vdW-DF-cx gives a neutral missing Be atom (site 1 of 2) in hexagonal Be2Mn in P6_3/mmc (36-atom cell, Be-rich growth conditions) (remark: doubtful: it includes the strain energy of another functional's geometry) a ΔEf of 2.26 eV.
PET-OMat-S (machine-learned potential) predicts that a neutral Br-on-Cl antisite defect (site 2 of 2) in monoclinic ordered KCl0.6Br0.4 in C2/m (30-atom cell, chemical potentials of the pure elements) has a ΔEf of 0.47 eV.